{"formula": "NaAgFeBr4", "sg": "P2/m", "xc": "LAK", "remark": "doubtful: it includes the strain energy of another functional's geometry", "energy of mixing ΔE_mix (reference states: Ag2FeBr4 and Na2FeBr4, both in space group Cmmm) [meV per atom]": 4.656}